amorphous InGaZnO₄ with a low mass density of 5.24 g cm⁻³, O atom (bonded to 1 In, 1 Ga and 1 Zn; 2.98 Å from the defect) at an O vacancy holding one H (charge -1; as H on metal; the missing O was bonded to 1 In, 1 Ga and 1 Zn; nearest metals In at 1.5 Å, Ga at 1.7 Å, Zn at 1.9 Å, Zn at 3.4 Å and Zn at 3.4 Å)
functional: LAK on r2SCAN geometries
remark: such values missed their lab check; a learned potential made the glass; metals trap two of the electrons, and in HSE06 such forms are almost never as stable as charge +1
¹⁷O quadrupole coupling C_Q (eQV_zz/h): 4.92 MHz